1. interstitial C at the coincidence interface of C54 TiSi2(001) with Ti-terminated TiN(111), one solute atom per 1.38 nm², matched at 7:19 surface cells, rotated by 4.2°, TiN strained by -3.1% and -3.6%, with a the shortest axis and c the longest: r2SCAN (remark: this method missed its lab check; an idealized interface, with no sites tried inside the TiN; may not be fully relaxed; the host has moments that may be an artifact; the interface was relaxed in a higher electronic state; the conductor would break within itself first) Rice-Wang ΔW_sep per solute, solute retained on the cleaved TiSi₂ surface (< 0 embrittling) 0.02 eV, shift in the work of separation per unit interface area due to segregation, for cleavage leaving the solute on TiSi₂ 0.00 J m-2
2. Ti segregated to the coincidence interface between Mo(001) and TiN(001), solute coverage 1 atom per 0.79 nm², 8:9 coincidence cell, 45° rotation, TiN strained -0.7% and -0.7%: PBEsol (remark: the same calculation in r2SCAN missed its lab check; an idealized interface, with no sites tried inside the TiN) solute-induced change in the work of separation per solute atom in the Rice-Wang model, solute on the Mo side after fracture (negative = embrittling) -0.03 eV
3. B at the coincidence interface of Ru(0001) with Si-terminated 3C-SiC(111), one solute atom per 0.76 nm², matched at 4:3 surface cells, rotated by 30°, SiC strained by 1.4% and 1.4%: RPBE (remark: the same calculation in r2SCAN missed its lab check; an idealized interface, with no sites tried inside the SiC; a lower, rearranged form isn't counted) solute-induced change in the work of separation per solute atom in the Rice-Wang model, solute on the Ru side after fracture (negative = embrittling) 0.35 eV
4. Al at the coincidence interface of Ru(0001) with bcc Ta(110), area per solute 0.76 nm², surface cell ratio 6:5, relative rotation 19.5°, residual Ta strain 0.2% / -1.8%: RPBE (remark: the same calculation in r2SCAN missed its lab check; an idealized interface, with no sites tried inside the Ta; the conductor would break within itself first) solute-induced change in the work of separation per solute atom in the Rice-Wang model, solute on the Ta side after fracture (negative = embrittling) 0.82 eV
5. H at the Cu(111)/bilayer graphene coincidence interface, one solute per 0.66 nm² of interface, 12:13 surface-cell match, rotation angle 16.1°, graphene under -1.5% and -1.5% in-plane strain: RPBE+D4 (remark: the same calculation in r2SCAN missed its lab check; an idealized interface, with no sites tried inside the graphene) solute-induced change in the work of separation per solute atom in the Rice-Wang model, solute on the Cu side after fracture (negative = embrittling) -0.13 eV
6. O atom at the [12̄10]-axis symmetric tilt grain boundary on the (101̄2) plane of hcp Ti, solute coverage of one atom per 0.81 nm²: RPBE (remark: only its sign in r2SCAN was checked against measurements; the host has moments that may be an artifact) Rice-Wang change in cleavage work per impurity atom (negative when embrittling), impurity at its minimum-energy site on either cleaved surface -0.12 eV
7. Si substituting for Cu at the metastable form of the coincidence interface of Al-terminated θ-CuAl2(001) with Ta-terminated WC-type TaN(0001), one solute atom per 1.08 nm², matched at 3:15 surface cells, rotated by 15°, TaN strained by 0.1% and -3.7%: r2SCAN (remark: this method missed its lab check; an idealized interface, with no sites tried inside the TaN; the clean interface may be only metastable; the fracture surfaces are metastable; a lower, rearranged form isn't counted; the host has moments that may be an artifact; the conductor would break within itself first) Rice-Wang ΔW_sep per solute, solute retained on the cleaved CuAl₂ surface (< 0 embrittling) 0.25 eV, shift in the work of separation per unit interface area due to segregation, for cleavage leaving the solute on CuAl₂ 0.04 J m-2
8. B-for-Si substitution at the B20 CoSi(001)//O-terminated α-quartz SiO₂(0001) coincidence interface, solute coverage 1 atom per 1.54 nm², 8:7 coincidence cell, 0° rotation, SiO₂ strained 2.9% and 1.8%: RPBE (remark: the same calculation in r2SCAN missed its lab check; an idealized interface, with no sites tried inside the SiO2; the partner has distorted; the host has moments that may be an artifact; the interface was relaxed in a higher electronic state; the conductor would break within itself first; the fracture surfaces are metastable; the bare oxygen-rich face may have a lower form) Rice-Wang ΔW_sep per solute, solute retained on the cleaved CoSi surface (< 0 embrittling) -0.43 eV
9. interstitial H at the Al₃Sc(111)/Ti(0001) coincidence interface, area per solute 0.87 nm², surface cell ratio 1:4, relative rotation 0°, residual Ti strain -1.6% / -1.6%: r2SCAN (remark: this method missed its lab check; an idealized interface, with no sites tried inside the Ti; the conductor would break within itself first) solute-induced change in the work of separation per solute atom in the Rice-Wang model, solute on the Ti side after fracture (negative = embrittling) -0.44 eV, change in work of separation per unit area (solute on the Ti fracture surface) -0.08 J m-2
10. O solute at the Σ3 (112)[11̄0] STGB in fcc Cu, solute coverage of one atom per 0.63 nm²: RPBE (remark: only its sign in r2SCAN was checked against measurements) change in Griffith work of interfacial separation per solute atom (Rice-Wang, negative if embrittling), solute kept at the site where cleavage finds it -1.14 eV
11. antimony on Si sites in the tetragonal WSi₂(110) / Ti-terminated TiN(111) coincidence interface, solute coverage 1 atom per 0.71 nm², 4:9 coincidence cell, 0.2° rotation, TiN strained 1.2% and 0.4%: r2SCAN (remark: this method missed its lab check; an idealized interface, with no sites tried inside the TiN; the conductor would break within itself first) Rice-Wang ΔW_sep per solute, solute retained on the cleaved TiN surface (< 0 embrittling) -2.76 eV, shift in the work of separation per unit interface area due to segregation, for cleavage leaving the solute on TiN -0.62 J m-2
12. tantalum at the Σ11 (113)[11̄0] symmetric tilt boundary of body-centered cubic Mo, solute coverage of one atom per 0.99 nm²: r2SCAN (remark: only its sign was checked against measurements) change in Griffith work of interfacial separation per solute atom (Rice-Wang, negative if embrittling), solute kept at the site where cleavage finds it 0.61 eV, work of separation with solute minus that without, per area (solute not moved to another surface site after cleavage) 0.10 J m-2
13. interstitial C segregated to the CoAl(110)/3C-SiC(111) interface with Si termination of the SiC, solute coverage 1 atom per 0.90 nm², 8:11 coincidence cell, 12.4° rotation, SiC strained 3.1% and -3.3%: RPBE (remark: the same calculation in r2SCAN missed its lab check; an idealized interface, with no sites tried inside the SiC; the host has moments that may be an artifact; the interface was relaxed in a higher electronic state; its electronic state is unsure; includes a transfer of charge that parted faces wouldn't have) Rice-Wang ΔW_sep per solute, solute retained on the cleaved SiC surface (< 0 embrittling) -0.54 eV
14. Mn solute at the Σ3 (111)[11̄0] STGB in fcc Rh, solute coverage of one atom per 0.75 nm²: PBEsol (remark: only its sign in r2SCAN was checked against measurements) Rice-Wang change in cleavage work per impurity atom (negative when embrittling), impurity at its minimum-energy site on either cleaved surface 0.07 eV
15. Ti-segregated Ru(0001)/α-quartz SiO₂(0001) coincidence interface, O-terminated, solute coverage 1 atom per 0.82 nm², 13:4 coincidence cell, 13.9° rotation, SiO₂ strained -0.9% and -0.9%: r2SCAN (remark: this method missed its lab check; an idealized interface, with no sites tried inside the SiO2; a lower, rearranged form isn't counted; the fracture surfaces are metastable; the bare oxygen-rich face may have a lower form) solute-induced change in the work of separation per solute atom in the Rice-Wang model, solute on the Ru side after fracture (negative = embrittling) 2.08 eV, change in work of separation per unit area (solute on the Ru fracture surface) 0.40 J m-2
16. interstitial hydrogen at the coincidence boundary between B20-type CoSi(001) and the Ti-terminated TiN(111) surface, solute coverage 1 atom per 1.15 nm², 6:15 coincidence cell, 0° rotation, TiN strained 1.5% and -2.4%: PBEsol (remark: the same calculation in r2SCAN missed its lab check; an idealized interface, with no sites tried inside the TiN; the interface was relaxed in a higher electronic state; the conductor would break within itself first) Rice-Wang ΔW_sep per solute, solute retained on the cleaved CoSi surface (< 0 embrittling) 0.01 eV
17. interfacial O in the Cu(111)/TaN(111) coincidence cell (rocksalt TaN terminated by Ta), solute coverage 1 atom per 0.72 nm², 13:9 coincidence cell, 13.9° rotation, TaN strained -2.3% and -2.3%: r2SCAN (remark: this method missed its lab check; an idealized interface, with no sites tried inside the TaN; the partner has distorted; the conductor would break within itself first) solute-induced change in the work of separation per solute atom in the Rice-Wang model, solute on the Cu side after fracture (negative = embrittling) 1.06 eV, change in work of separation per unit area (solute on the Cu fracture surface) 0.24 J m-2
18. Cl substituting for Al at the coincidence interface of RuAl(110) with Si-terminated 3C-SiC(111), one solute atom per 1.64 nm², matched at 13:20 surface cells, rotated by 16.1°, SiC strained by 0.8% and -1.3%: RPBE (remark: the same calculation in r2SCAN missed its lab check; an idealized interface, with no sites tried inside the SiC; includes a transfer of charge that parted faces wouldn't have) Rice-Wang ΔW_sep per solute, solute retained on the cleaved SiC surface (< 0 embrittling) -2.16 eV
19. Si at the Σ3 (111)[1-10] symmetric tilt grain boundary in bcc W, one solute atom per 0.70 nm²: r2SCAN (remark: only its sign was checked against measurements) change in Griffith work of interfacial separation per solute atom (Rice-Wang, negative if embrittling), solute kept at the site where cleavage finds it -0.50 eV, work of separation with solute minus that without, per area (solute not moved to another surface site after cleavage) -0.12 J m-2
20. C at the coincidence boundary between Mo (110) and Ti (0001), area per solute 1.05 nm², surface cell ratio 15:14, relative rotation 0.4°, residual Ti strain 1.4% / -0.6%: r2SCAN (remark: this method missed its lab check; an idealized interface, with no sites tried inside the Ti; the partner has distorted; the host has moments that may be an artifact) solute-induced change in the work of separation per solute atom in the Rice-Wang model, solute on the Ti side after fracture (negative = embrittling) 0.66 eV, change in work of separation per unit area (solute on the Ti fracture surface) 0.10 J m-2
21. B at the coincidence interface of Cu(111) with Ru(0001), one solute atom per 0.72 nm², matched at 13:12 surface cells, rotated by 16.1°, Ru strained by -2.7% and -2.7%: PBEsol (remark: the same calculation in r2SCAN missed its lab check; an idealized interface, with no sites tried inside the Ru; the conductor would break within itself first) solute-induced change in the work of separation per solute atom in the Rice-Wang model, solute on the Cu side after fracture (negative = embrittling) 1.30 eV
22. N at the Ru(0001)/bilayer graphene coincidence interface, one solute per 0.82 nm² of interface, 13:16 surface-cell match, rotation angle 13.9°, graphene under -1% and -1% in-plane strain: r²SCAN+rVV10 (remark: the same calculation in r2SCAN missed its lab check; an idealized interface, with no sites tried inside the graphene; may not be fully relaxed) solute-induced change in the work of separation per solute atom in the Rice-Wang model, solute on the Ru side after fracture (negative = embrittling) -1.30 eV, change in work of separation per unit area (solute on the Ru fracture surface) -0.25 J m-2
23. Ta segregant at the coincidence interface between Mo(110) and β-Si₃N₄(0001), solute coverage 1 atom per 1.05 nm², 15:2 coincidence cell, 19.5° rotation, Si₃N₄ strained 3.6% and 1.5%: r2SCAN (remark: this method missed its lab check; an idealized interface, with no sites tried inside the Si3N4; includes a transfer of charge that parted faces wouldn't have) Rice-Wang ΔW_sep per solute, solute retained on the cleaved Si₃N₄ surface (< 0 embrittling) 0.63 eV, shift in the work of separation per unit interface area due to segregation, for cleavage leaving the solute on Si₃N₄ 0.10 J m-2
24. interstitial B atom at the Σ11 (113)[11̄0] symmetric tilt boundary of fluorite-structured NiSi₂, solute coverage of one atom per 0.72 nm²: PBEsol (remark: not checked against measurements) change in Griffith work of interfacial separation per solute atom (Rice-Wang, negative if embrittling), solute kept at the site where cleavage finds it 0.91 eV
25. interstitial H at the Σ9 (221)[1-10] symmetric tilt grain boundary in CsCl-type RuAl, one solute atom per 0.80 nm²: PBEsol (remark: not checked against measurements) Rice-Wang change in cleavage work per impurity atom (negative when embrittling), impurity at its minimum-energy site on either cleaved surface -0.63 eV
26. nitrogen impurity at the CSL Σ9 (114)[11̄0] symmetric tilt boundary in fcc iridium, solute coverage of one atom per 1.25 nm²: PBEsol (remark: only its sign in r2SCAN was checked against measurements; the parted cell's thin grains changed as it relaxed) Rice-Wang change in cleavage work per impurity atom (negative when embrittling), impurity at its minimum-energy site on either cleaved surface -1.83 eV
27. S at the Ir(111)/bilayer graphene coincidence interface, one solute per 0.83 nm² of interface, 13:16 surface-cell match, rotation angle 13.9°, graphene under -0.5% and -0.5% in-plane strain: rev-vdW-DF2 (remark: the same calculation in r2SCAN missed its lab check; an idealized interface, with no sites tried inside the graphene) change in ideal cleavage energy per impurity atom with the impurity staying on graphene (Rice–Wang, negative if weakening) 3.52 eV
28. Cl atom at the [11̄00]-axis symmetric tilt grain boundary on the (112̄2) plane of hcp Ru, solute coverage of one atom per 0.95 nm²: PBEsol (remark: only its sign in r2SCAN was checked against measurements) Rice-Wang change in cleavage work per impurity atom (negative when embrittling), impurity at its minimum-energy site on either cleaved surface -5.48 eV
29. As substituting for Si at the coincidence interface of C54 TiSi2(001) with two sheets of graphene, one solute atom per 0.59 nm², matched at 1:4 surface cells, rotated by 0.1°, graphene strained by -2.8% and -3.4%, with a the shortest axis and c the longest: r²SCAN+rVV10 (remark: the same calculation in r2SCAN missed its lab check; an idealized interface, with no sites tried inside the graphene) Rice-Wang ΔW_sep per solute, solute retained on the cleaved TiSi₂ surface (< 0 embrittling) 0.10 eV, shift in the work of separation per unit interface area due to segregation, for cleavage leaving the solute on TiSi₂ 0.03 J m-2
30. tin at the coincidence-lattice interface of copper (111) with the aluminum-terminated (0001) face of α-phase Al₂O₃, solute coverage 1 atom per 0.72 nm², 13:4 coincidence cell, 13.9° rotation, Al₂O₃ strained -4.2% and -4.2%: r2SCAN (remark: this method missed its lab check; an idealized interface, with no sites tried inside the Al2O3; the cell's two interfaces act on each other across the thin layer; the fracture surfaces are metastable) solute-induced change in the work of separation per solute atom in the Rice-Wang model, solute on the Cu side after fracture (negative = embrittling) -1.10 eV, change in work of separation per unit area (solute on the Cu fracture surface) -0.24 J m-2
31. Co_Cu substitutional defect at the (112) symmetric [11̄0]-tilt grain boundary in θ-CuAl₂, solute coverage of one atom per 0.83 nm²: PBEsol (remark: not checked against measurements; the fracture surfaces are metastable) change in Griffith work of interfacial separation per solute atom (Rice-Wang, negative if embrittling), solute kept at the site where cleavage finds it 0.75 eV
32. Ru segregant at the coincidence interface between Rh(111) and β-Si₃N₄(0001), solute coverage 1 atom per 1.56 nm², 25:3 coincidence cell, 30° rotation, Si₃N₄ strained 2% and 2%: r2SCAN (remark: this method missed its lab check; an idealized interface, with no sites tried inside the Si3N4; the host has moments that may be an artifact; includes a transfer of charge that parted faces wouldn't have) Rice-Wang ΔW_sep per solute, solute retained on the cleaved Si₃N₄ surface (< 0 embrittling) 2.15 eV, shift in the work of separation per unit interface area due to segregation, for cleavage leaving the solute on Si₃N₄ 0.22 J m-2